| Compound | Symmetry | Case | Functional | Result |
|---|---|---|---|---|
| Cd6S2Se3Te | #6 | -1.6% [001] uniaxial strain | Stillinger-Weber (force field) | E(ε) − E(0) 1.926 meV per atom; uniaxial stress (tension positive) -1.408 GPa |
| bismuth oxide | #114 | ε_biax = -1% in the (001) plane | r²SCAN | E(ε) − E(0) 1.300 meV per atom; average of the two in-plane principal stresses (tension taken as positive) -0.903 GPa |
| Ge6SSe3Te2 | P3m1 | +2% biaxial strain in the (0001) plane | r²SCAN | E(ε) − E(0) 5.537 meV per atom; average of the two in-plane principal stresses (tension taken as positive) 1.812 GPa |
| Cs2CaZn2S4 | C2/m | +1% uniaxial strain along [010] | r²SCAN | E(ε) − E(0) 0.493 meV per atom; uniaxial stress (tension positive) 0.588 GPa |